Simulation summary

| formula | space group | theory | remark | B/G ratio | P-wave velocity V_P [km s⁻¹] | transverse sound velocity [km s⁻¹] | v_m [km s⁻¹] | Debye temperature T_D [K] | theoretical minimum κ_L [W m⁻¹ K⁻¹] |
|---|---|---|---|---|---|---|---|---|---|
| BaLaB12 | P4/mmm | r²SCAN | metallic, and in good metals electrons carry most of the heat | 1.16 | 8.87 | 5.61 | 6.18 | 836 | 2.3 |
| Mg6Sn2Ge | P-3m1 | r²SCAN | - | 1.24 | 5.41 | 3.37 | 3.72 | 382 | 0.81 |
| YMg8Ni4 | I4/mmm | r²SCAN | metallic, and in good metals electrons carry most of the heat | 2.25 | 5.42 | 2.86 | 3.20 | 368 | 0.93 |
| Y5ZrZn4 | P4/mmm | r²SCAN | metallic, and in good metals electrons carry most of the heat | 1.88 | 4.36 | 2.43 | 2.71 | 281 | 0.62 |
| V9Ir | C2/m | r²SCAN | metallic, and in good metals electrons carry most of the heat | 4.18 | 5.93 | 2.52 | 2.85 | 359 | 1.1 |
| Sr2Ag2NiO2Se2 | I4/mmm | r²SCAN | - | 1.85 | 4.47 | 2.51 | 2.79 | 316 | 0.77 |
| Ni6O7 | P-1 | r²SCAN+U | - | 1.90 | 6.95 | 3.86 | 4.30 | 604 | 1.8 |
| elpasolite Cs2LiYCl6 | Fm-3m | r²SCAN+rVV10 | - | 1.80 | 3.67 | 2.07 | 2.30 | 226 | 0.47 |
| Sc7Rh2S2 | Imm2 | r²SCAN | metallic, and in good metals electrons carry most of the heat | 2.10 | 5.76 | 3.11 | 3.47 | 385 | 0.93 |
| Sr2PtO4 | I41/acd | r²SCAN | - | 4.64 | 4.88 | 2.00 | 2.26 | 279 | 0.85 |
| Ca3Au2In3 | P-62m | r²SCAN | metallic, and in good metals electrons carry most of the heat | 2.22 | 3.37 | 1.79 | 2.00 | 203 | 0.45 |
| YNb2Pd9 | I4/mmm | r²SCAN | metallic, and in good metals electrons carry most of the heat | 2.39 | 5.09 | 2.64 | 2.95 | 349 | 0.91 |